DFT results

According to r2SCAN, the (311) Ni3Si surface in No. 221 (5.2 Å film) has a density of states within about 0.2 eV of the Fermi level of 0.833 states/eV per atom. At the PBEsol level, the (101) MoCu surface in No. 123 (8.7 Å film) shows a density of states within about 0.2 eV of the Fermi level of 0.815 states/eV per atom. At the optB86b-vdW level, the (0001) MgGa2 surface in No. 194 (6.8 Å film) (remark: doubtful: the cells may differ in a second way, such as a distortion that only some of them made, so their differences needn't come from the stated change) shows a density of states within about 0.2 eV of the Fermi level of 0.391 states/eV per atom. According to r2SCAN, the (110) MnPd2In surface in No. 225 (8.9 Å film) has a density of states within about 0.2 eV of the Fermi level of 0.449 states/eV per atom and a largest spin moment on one atom of 4.451 μB. At the PBEsol level, Hf5C4N in No. 71 shows a density of states within about 0.2 eV of the Fermi level of 0.152 states/eV per atom, a shear modulus (Hill average) of 203.2 GPa, a Young's modulus (Hill average) of 482.1 GPa, a Poisson's ratio (Hill average) of 0.186, a longitudinal speed of sound in a polycrystal of 6.337 km/s and a transverse speed of sound in a polycrystal of 3.936 km/s. At the PBEsol level, the (010) In2Te surface in No. 63 (12.9 Å film) shows a density of states within about 0.2 eV of the Fermi level of 0.358 states/eV per atom. According to PBEsol, the (100) Hf4NbC5 surface in No. 87 (14.5 Å film) has a density of states within about 0.2 eV of the Fermi level of 0.225 states/eV per atom. At the optPBE-vdW level, the (100) Pu2Ni2Sn surface in No. 127 (7.0 Å film) (remark: not the ground state) shows a density of states within about 0.2 eV of the Fermi level of 2.849 states/eV per atom, a spin polarisation near the Fermi level of 85.53 % and a largest spin moment on one atom of 5.358 μB. According to HSE06, a (110) thin film of Pt8Pd (about 12 Å thick ({100} on the underlying cubic axes), with Ru for the outermost Pt) has a density of states within about 0.2 eV of the Fermi level of 0.916 states/eV per atom. At the HSE06 level, Hf5Mn4Ru in P4/mmm shows a density of states within about 0.2 eV of the Fermi level of 0.673 states/eV per atom, a spin polarisation near the Fermi level of -39.59 % and a largest spin moment on one atom of 4.063 μB. At the HSE06 level, the (110) B19 WIr surface in No. 51 (8.2 Å film) shows a density of states within about 0.2 eV of the Fermi level of 0.576 states/eV per atom. At the LDA level, Al4Si in No. 87 shows a density of states within about 0.2 eV of the Fermi level of 0.394 states/eV per atom. At the OFR2 level, YRh2As2 in No. 129 shows a density of states within about 0.2 eV of the Fermi level of 0.603 states/eV per atom. According to PBEsol, the (001) Ni8Sn2Sb surface in No. 71 (16.4 Å film) has a density of states within about 0.2 eV of the Fermi level of 0.752 states/eV per atom. At the HSE06 level, the (101) surface of Ba4SnP in P4/mmm (4.6 Å film) shows a density of states within about 0.2 eV of the Fermi level of 0.875 states/eV per atom. According to vdW-DF3-opt2, the (001) Ca2W2N5 surface in No. 12 (22.8 Å film) has a density of states within about 0.2 eV of the Fermi level of 0.269 states/eV per atom.